Compound & System & Functional & Remark & Result \\
\hline
amorphous HfO$_2$ with 6.7 OH per nm², then with OH replaced by F at 3.3 per nm² & recoil ejection of F from the surface, 1.19 nm² slab at 0 K, F launched at 9.932 eV along the outward normal from 1.93 Å below the top atom, 2 bonds to substrate Hf, single run & r2SCAN molecular dynamics & the fragment may still share charge with the slab where its flight was stopped; a learned potential made the glass & potential energy gain after 48.13 fs 6.70 eV; potential energy gain after 58.63 fs 7.08 eV; potential energy gain after 69.13 fs 7.29 eV \\
α-cristobalite SiO2(101) with 2.4 OSiMe3 and 2.4 OH per nm² & one impact of a neutral 25 eV Ar atom, incident along the normal, aimed at a point 0.1 Å from the highest Si atom, on a line that passes 0.87 Å from H 2.2 Å above the top and 1.28 Å from C 1.2 Å above the top, slab at 0 K, depths below the host's highest atom, negative above it & r2SCAN molecular dynamics & the total energy wasn't well conserved; one trajectory, not a mean & potential energy gain after 251.2 fs 11.50 eV; potential energy gain after 373.1 fs 9.59 eV \\
Cl-modified Si(100) (10.2 Cl nm⁻² added to the bare p(2×2) buckled-dimer reconstruction) & one impact of a neutral 50 eV Ar atom, normal incidence, aimed 0.1 Å from the highest atom (Cl), path passing 0.10 Å from Cl 1.0 Å above the top and 1.68 Å from Si at the top, slab at 0 K, depth below the host's highest atom (negative above) & r2SCAN molecular dynamics & one trajectory, not a mean & potential energy gain after 61.7 fs 18.52 eV; potential energy gain after 102.9 fs 31.55 eV; potential energy gain after 144.9 fs 35.96 eV; potential energy gain after 186.9 fs 34.04 eV; potential energy gain after 480.9 fs 25.95 eV \\
Mo(110)-(2×1)-O, 0.5 ML O in threefold hollow sites & one impact of a neutral 25 eV Ar atom, incident along the normal, on a line that passes 0.97 Å from Mo 0.1 Å below the top and 1.70 Å from Mo at the top, slab at 0 K, depths below the host's highest atom, negative above it & r2SCAN molecular dynamics & one trajectory, not a mean & potential energy gain after 1.2 fs -0.04 eV; potential energy gain after 7.1 fs -0.02 eV; potential energy gain after 13 fs 0.24 eV; potential energy gain after 19 fs 1.50 eV; potential energy gain after 25.4 fs 8.24 eV; potential energy gain after 30.2 fs 15.11 eV \\